Computed values

InIr2Sr8 (C2/m) / r2SCAN / Bader volume averaged over Sr sites 26.9 Å³ / Bader volume averaged over Ir sites 56.1 Å³ / Bader volume averaged over In sites 72.4 Å³
Ba2ZnTaO6 (Fm-3m) / r2SCAN / Bader volume averaged over Ba sites 21.3 Å³ / Bader volume averaged over Zn sites 8.4 Å³ / Bader volume averaged over Ta sites 8.8 Å³ / Bader volume averaged over O sites 12.7 Å³
NiPdGa (Cm) / r2SCAN / Bader volume averaged over Ni sites 11.6 Å³ / Bader volume averaged over Pd sites 16.0 Å³ / Bader volume averaged over Ga sites 11.7 Å³
PdAg4Au2 (Cmmm) / r2SCAN / Bader volume averaged over Pd sites 17.0 Å³ / Bader volume averaged over Ag sites 16.3 Å³ / Bader volume averaged over Au sites 22.0 Å³